Crystal, Space group, Method, Result
tetragonal Ni₅Pt₄, No. 139, DFT (r2SCAN), stiffness coefficient c11 360 GPa; stiffness coefficient c12 151 GPa; stiffness coefficient c13 179 GPa; stiffness coefficient c33 263 GPa; stiffness coefficient c44 98.0 GPa; stiffness coefficient c66 61.9 GPa
monoclinic InVF₃, No. 12, r²SCAN+U+rVV10, mean Bader charge on indium atoms 0.86 e; mean Bader charge on vanadium atoms 1.61 e; mean Bader charge on fluorine atoms -0.82 e
Tl2MgBrCl3, Immm, r²SCAN+rVV10, principal component of the electric field gradient at the bromine site 9.87 ×10²¹ V/m²; EFG asymmetry parameter η at the Br site 0.25; unsigned quadrupole coupling constant (QCC) of Br 73.7 MHz; maximum bromine nuclear quadrupole resonance (NQR) frequency 37.2 MHz
CoBr2·2H2O, C2/m, r²SCAN+U+rVV10, hydrostatic pressure coefficient of the energy gap 2.3 meV/GPa; calculated slope of E_g versus the natural logarithm of volume -0.05 eV; calculated a_V (lowest direct gap) -0.18 eV; logarithmic derivative of the magnetic moment with respect to volume 0.02; modulus of hydrostatic compression 20.4 GPa
monoclinic TlMgSbS₃, No. 11, r²SCAN+rVV10, m*_DOS (electrons) 1.8 m0; effective DOS N_c (T = 300 K) 6.1e+19 cm^-3; energy separation to the next conduction band 0.24 eV; hole eff. mass 0.50 m0; density of states effective mass of holes 0.62 m0; effective density of states for holes at T = 300 K 1.2e+19 cm^-3
tetragonal RhPt₁₂Cu₃, No. 123, DFT (r2SCAN), ⟨V_Bader⟩(Rh) 13.2 Å3; ⟨V_Bader⟩(Pt) 15.8 Å3; ⟨V_Bader⟩(Cu) 9.9 Å3
monoclinic Sc₂W₂C₃, No. 12, DFT (r2SCAN), calculated SOC-corrected band gap 0.00 eV
hexagonal calcium monophosphide (CaP), No. 189, DFT (r2SCAN), hydrostatic pressure coefficient of the energy gap -4.3 meV/GPa; calculated slope of E_g versus the natural logarithm of volume 0.24 eV; calculated a_V (lowest direct gap) 0.54 eV; modulus of hydrostatic compression 56.6 GPa